Computed values

Crystal	Symmetry	System	Functional	Remark	Result
slab of Pca2_1 Hf0.5Zr0.5O2(001) in contact on both sides with the Si face of short-circuited CoSi2(001) electrodes	-	8 cation planes thick, ordered alloy, fluorite-type CoSi2 strained to fit the film, abrupt single-domain model, polarization counted from cubic fluorite, with 1/2 H added for each outermost cation at its top interface, polarized toward the top interface	HSE06 band edges on the r2SCAN+rVV10 line-up	this method missed its lab check; the electrode is strained by up to 5.1%	electron barrier (interface that the polarization points away from) 1.89 eV; electron barrier (interface that the polarization points toward) 1.40 eV; hole barrier (interface that the polarization points away from) 3.86 eV; hole barrier (interface that the polarization points toward) 4.34 eV
CH3CH2I* → CH3CHI* + H* on Ir(111) already carrying 2.9 × 10¹⁴ CH2CHCH2/cm²	-	periodic surface cell of 1.03 square nanometres	harmonic transition-state theory on rev-vdW-DF2	this method missed its lab check on clean surfaces' barriers; the layer rearranges into a higher form than its reference, and a lower one may exist	log10 of the forward rate constant in s⁻¹ (200 °C) 2.5; log10 of the forward rate constant in s⁻¹ (300 °C) 4.2; log10 of the forward rate constant in s⁻¹ (400 °C) 5.4; log10 of the backward rate constant in s⁻¹ (300 °C, per site at unit coverages) 3.5
bare molybdenum (110) substrate	-	gain peak (mostly the C-H stretch of CH3 bonded to three Mo) in the infrared difference spectrum (after less before, reacting groups only, field normal to the surface, 20 cm-1 line width) of the step InMe3 → InMe2* + Me*, slab model with a cell area of 1.1 nm²	r2SCAN+rVV10	such values missed their lab check in r2SCAN+rVV10; the product may have lower forms	harmonic wavenumber 2650 cm-1
amorphous ternary oxide containing indium and zinc in a mole ratio of 2 to 1	-	O atom (bonded to 4 In; 3.27 Å from the defect) at an O vacancy with one H 4.4 Å away (charge -1; as H on metal; the missing O was bonded to 2 In and 2 Zn; the metals nearest to the vacant site are In at 1.8 Å, In at 2.0 Å, Zn at 2.2 Å, Zn at 3.2 Å and In at 3.5 Å)	LAK on r2SCAN geometries	such values missed their lab check; a learned potential made the glass; the structure isn't a minimum in HSE06; it may ionize in a larger cell; metals trap two of the electrons, and in HSE06 such forms are almost never as stable as charge +1	quadrupole coupling C_Q of ¹⁷O 1.45 MHz
surface reaction Si2Cl6* → SiCl2SiCl3* + Cl* on silicon-terminated CoSi2(111) precovered with 0.7 iPr-dad/nm²	-	1.49 nm² cell, iPr-dad: 1,4-diisopropyl-1,4-diazabutadiene	RPBE//rev-vdW-DF2	the reactant is unbound in this method, so this means little	activation barrier from the adsorbed reactant 1.61 eV
La at an Ni site in a-Ni50Zr50	-	site-averaged	PBEsol on r2SCAN geometries	not checked against measurements; a learned potential made the glass; only 2 sites gave a value	substitution energy (against bulk La and bulk Ni) 2.45 eV
the reaction Ni(iPr-dad)* → Ni* + iPr-dad* on Al-terminated NiAl(100)	-	iPr-dad: 1,4-diisopropyl-1,4-diazabutadiene	r2SCAN+rVV10//rev-vdW-DF2	the same calculation in rev-vdW-DF2 missed its lab check; the saddle has no imaginary mode on a rigid slab; the barrier may be too low, as DFT didn't follow the whole path; an earlier saddle may be higher	activation barrier from the adsorbed reactant 0.88 eV
reactant complex of the gas-phase abstraction Ir(MeCp)(chd) + F → Ir(cyclo[C(CH2)CHCHCHCH])(chd) + HF	-	doublet; chd: 1,3-cyclohexadiene	ωB97X-D3(BJ)	-	C-H distance (bond that the reaction breaks) 1.10 Å; C-H Mayer bond order (bond that the reaction breaks) 0.95; F-H distance (bond that the reaction forms) 2.67 Å; F-H Mayer bond order (bond that the reaction forms) 0.00
amorphous oxide with a metal composition of In:Ga:Zn = 2:3:1	-	O atom (bonded to 1 In and 2 Ga; 2.79 Å from the defect) at an O vacancy holding one H (charge -1; as H on metal; the missing O was bonded to 1 In, 1 Ga and 1 Zn; nearest metals In at 1.8 Å, Zn at 2.1 Å, Ga at 2.3 Å, In at 3.2 Å and In at 3.3 Å)	HSE06 on r2SCAN geometries	such values missed their lab check; a learned potential made the glass; it may ionize in a larger cell; metals trap two of the electrons, and in HSE06 such forms are almost never as stable as charge +1; includes a lasting rearrangement of the glass	quadrupole coupling C_Q of ¹⁷O 5.74 MHz
diplatinum silicide (Pt2Si)	I4/mmm	pure shear stress on the (010) plane in the [100] direction	r2SCAN meta-GGA	-	lowest phonon frequency (over a small supercell's wavevectors without the translations, negative if imaginary, at 3.9% shear strain) 2.23 THz
COOH* → CO2* + H* on Rh(211) already carrying 5.6 × 10¹⁴ CO/cm²	-	periodic surface cell of 1.07 square nanometres	harmonic transition-state theory on optB88-vdW//rev-vdW-DF2	the same calculation in rev-vdW-DF2 missed its lab check on clean surfaces' barriers; the barrier may be too high, as the path starts above the reactants' lowest state	log10 of the forward rate constant in s⁻¹ (200 °C) 4.0; log10 of the forward rate constant in s⁻¹ (300 °C) 5.6; log10 of the forward rate constant in s⁻¹ (400 °C) 6.7; log10 of the backward rate constant in s⁻¹ (300 °C, per site at unit coverages) 2.6
orthorhombic (Pca2_1) Hf0.5Zr0.5O2(001) ferroelectric capacitor with Ti-terminated TiN(111) electrodes at zero bias	-	8 cation planes thick, ordered alloy, rock-salt TiN strained to fit the film, abrupt single-domain model, polarization counted from cubic fluorite, with 1/2 O removed and 1/2 F added for each outermost cation at its top interface, polarized away from the top interface	PBEsol with a finer k-mesh on r2SCAN+rVV10 geometries	not checked against measurements; the film became distorted at an interface; the reference film became distorted at an interface; includes any change in the interface's reconstruction	energy change from the stoichiometric interface (relative to O2 and F2 at 0 K, uncorrected) 0.92 eV per O replaced
orthorhombic (Pca2_1) ZrO2(001) ferroelectric capacitor with Ti-terminated TiB2(0001) electrodes at zero bias	-	8-cation-layer monodomain film, abrupt interfaces, AlB2-type TiB2 electrodes strained to match, cubic fluorite as the polarization reference	r2SCAN+rVV10	not checked against measurements; the film became distorted at an interface	out-of-plane zero-field polarization of the structure in the film's middle (counted from cubic fluorite) 49.9 μC/cm²; electric displacement field in the film's middle 48.9 μC/cm²; out-of-plane strain in the film's middle (relative to the bulk at the same in-plane lattice) 0.2 %; mean out-of-plane polar cation-anion offset in the bulk 0.29 Å
bilayer of GaSe-type Ga2SSe (S-Ga-Ga-Se from the bottom) on GaSe sliding from AbbA BccB to AbbA CaaC stacking	-	stacking sequence read from the bottom up, capital letters denote anions, lattice-matched by strain	r2SCAN+rVV10	not checked against measurements	lattice constant 3.706 Å; biaxial strain of the GaSe layer -1.19 %; biaxial strain of the GaSe-type Ga2SSe (S-Ga-Ga-Se from the bottom) layer 1.15 %; magnitude of the electrostatic potential step across a lone GaSe-type Ga2SSe layer on this lattice 0.219 V; change in the electrostatic potential step (vacuum above minus below) 18.7 mV; switchable 2D polarization (half the magnitude of the change in the vertical dipole per area) 0.083 pC/m
SiH(NMe2)3 adsorbed on Ge(100)-(2×1), with one OH and one H on each dimer, and every OH on the same side of the row	-	coverage 0.78 per nm², intact	ωB97M-V//r2SCAN+rVV10	not checked against measurements; at best metastable, as a reacted form is lower in r2SCAN+rVV10	adsorption energy (negative if bound) -0.85 eV
m-hafnium oxide	-	Ta at an interstitial site (Ta_i), lowest formation energy configuration for each q	HSE06 hybrid DFT	the supercell may bias an open shell's anisotropy; not checked against measurements	lowest principal value of the elastic dipole (positive if it expands the crystal) (charge 0) 5.0 eV; middle principal value of the elastic dipole (positive if it expands the crystal) (charge 0) 16.4 eV; highest principal value of the elastic dipole (positive if it expands the crystal) (charge 0) 27.0 eV